r2SCAN+rVV10 run on La₂Si₂O₇ in the amorphous state, one H2 molecule, at one cell's bottleneck, in a ring of 2 La, 4 Si and 6 O atoms, centred 1.79 Å from the nearest atom of the undisturbed glass, closest contact H to O 2.05 Å, at the transition state (remark: a learned potential made the glass; bonds of the glass change) finished: overall charge on the molecule by Bader partitioning = -0.01 e, separation of the bonded atoms in the molecule = 0.737 Å, Δr_max of the host atoms = 1.08 Å, glass strain energy = 0.31 eV
r2SCAN+rVV10 run on Zr₂Al₂O₇ in the amorphous state, one N2 molecule, at one cell's bottleneck, in a ring of 3 Al, 2 Zr and 5 O atoms, centred 0.52 Å from the nearest atom of the undisturbed glass, closest contact N to O 2.16 Å, at the transition state (remark: a learned potential made the glass; bonds of the glass change; for the intact gas, which may also react with the glass) finished: overall charge on the molecule by Bader partitioning = -0.21 e, separation of the bonded atoms in the molecule = 1.133 Å, Δr_max of the host atoms = 2.19 Å, glass strain energy = 2.54 eV, residual strain energy after gas removal = 0.82 eV